silicon (Si), Cu diffusing interstitially, path: the lowest for long-range travel, charge +1 / r²SCAN (remark: this method missed its lab check) / migration volume (positive if pressure raises the barrier): 3.8 Å³ / slope of the migration barrier with tensile biaxial strain in the (001) plane: -29 meV/% / slope of the migration barrier with tensile strain under uniaxial stress along [110]: -14 meV/%
4H-SiC (P63mc), Sb migration by the vacancy mechanism, path: the lowest for long-range travel within one plane, on Si's site, paired with a vacancy of Si, charge +1 / GGA-PBEsol (remark: a rival form or path lies close; not checked against measurements) / migration volume (positive if pressure raises the barrier): 10.6 Å³